Simulation summary

| Crystal | Case | Method | Remark | Result |
|---|---|---|---|---|
| bare Rh(111) | Si atom (in C2H6Si; bonded to 2 C, and to 3 Rh of the surface) of the adsorbed product of the step SiMe3* → SiMe2* + Me* (earlier: SiMe3(NMe2) dissociates at its bond to NMe2), coverage 1.01 per nm² | PBEsol ΔSCF on r²SCAN+rVV10 geometries | not checked against measurements; the product may have lower forms | core-level Si 2p3/2 binding-energy shift (relative to Si bonded to N and 3 C in gaseous SiMe3(NMe2), after adding the adsorbate-free surface's work function) -1.32 eV |
| pristine (-111) facet of m-ZrO2 | Si atom (in CH3Cl2Si; bonded to C and 2 Cl, and to O of the surface) of reacted SiMeCl3 (split into CH3Cl2Si (on O and Zr) and Cl (on Zr)), areal coverage of 0.75 per square nanometer | r²SCAN ΔSCF on r²SCAN+rVV10 geometries | not checked against measurements; other products may be lower | core-level Si 2p3/2 binding-energy shift (relative to Si bonded to C and 3 Cl in gaseous SiMeCl3) -1.13 eV; initial-state part of the Si 2p3/2 shift (relative to Si bonded to C and 3 Cl in gaseous SiMeCl3) -0.03 eV; final-state (screening) part of the Si 2p3/2 shift (relative to Si bonded to C and 3 Cl in gaseous SiMeCl3) -1.10 eV |